Simulation summary

With GGA-PBE, we obtain for As on the Te site in ordered Cd0.25Hg0.75Te in P-43m (6.25% As doping) a lattice constant a of 6.613 Å, a mean dopant–neighbour distance over the 4 closest atoms of 2.625 Å and a relative change in mean atomic volume of -1.593 %.
With GGA-PBEsol, we obtain for As on the S site in CaPbS2 in R-3m (sublattice concentration 1/14) a calculated largest gap near EF of 1.457 eV and a calculated E_LUMO − E_HOMO of 0.000 eV.